First-principles data

[GFN1-xTB (tight binding)] SnSi7C8 (Pm), +0.75% biaxial strain in the (001) plane: effective mass of electrons = 0.60 m_e
[DFT-PBEsol] YSc3InN5 (Cm, no. 8): effective mass of electrons = 0.37 m_e
[PET-OMat-S (machine-learned potential)] SnSi11 (R3): elastic constant C44 = 46.66 GPa
[SevenNet-l3i5 (machine-learned potential)] ordered Hg0.5Zn0.5S (P3m1, no. 156), +3% uniaxial deformation along [11-20], cell otherwise fixed (remark: without LO-TO splitting): highest phonon wavenumber at q = 0 (without LO–TO splitting) = 296 cm⁻¹
[DFT-PBEsol] CuAu-ordered In0.5Ga0.5P: incompressibility = 75 GPa
[DFT-PBE] Hf2GeSiO8 (Pm, no. 6): effective mass of electrons = 0.47 m_e
[PET-OMAD-S (machine-learned potential)] ZnPbSSe (R3m, no. 160): incompressibility = 66 GPa
[DFT-PBE] cubic GeTiO3: cell volume per atom = 12 Å^3/atom
[PET-OMat-S+D3(BJ) (machine-learned potential)] BiSb3Te6 (R3m), -2.4% uniaxial strain along [1-100]: cell volume per atom = 32 Å^3/atom
[revPBE] cubic perovskite potassium niobate: lowest ω_opt(Γ) (< 0 if imaginary) = -271.4 cm⁻¹
[DFT (LDA)] SrAsNO2 (P4/mmm, no. 123): theoretical E_gap = 0.0 eV
[DFT-PBEsol] ordered Zn0.75Cd0.25Te (P-43m, no. 215): cell volume per atom = 29 Å^3/atom
[PBE0@PBE] HfO2 (hafnium oxide) (P42/nmc, no. 137), +2% biaxial strain parallel to (001): theoretical E_gap = 6.9 eV [observed: unstrained HfO2 (phase not stated): band gap = 5.55 eV]
[DFT (LDA)] Pb2ZrSnO6 (I4mm, no. 107): lowest ω_opt(Γ) (< 0 if imaginary) = -90.46 cm⁻¹
[DFT-PBEsol] Ti3Zn (Pmm2, no. 25), -0.75% biaxial strain parallel to (001): N(E) within ~0.2 eV of EF = 1.044 states/eV per atom, mean carrier speed at the Fermi energy = 1.545 10⁵ m/s, elastic strain energy = 1.674 meV atom⁻¹, average in-plane normal stress (+ tensile, − compressive) = -1.502 GPa
[rVV10] PbZnO2 (P4mm, no. 99), -1.2% [110] uniaxial strain: theoretical direct band gap = 1.721 eV